Computed values

surface reaction Si(CH$_3$)$_3$(OC(CH$_3$)(CHC(CH$_3$)(O)))(ads) → Si(CH$_3$)$_2$(OC(CH$_3$)(CHC(CH$_3$)(O)))(ads) + CH$_3$(ads) on Ru(0001) by harmonic transition-state theory on rev-vdW-DF2 (remark: this method missed its lab check on barriers) -> log10 of the forward rate constant in s⁻¹ at 200 °C 2.8, log10 of the forward rate constant in s⁻¹ at 300 °C 4.4, log10 of the forward rate constant in s⁻¹ at 400 °C 5.6, log10 of the reverse rate constant in s⁻¹ at 300 °C, per site at unit coverages -1.3, base-10 logarithm of the reactive sticking coefficient at 300 °C 0.0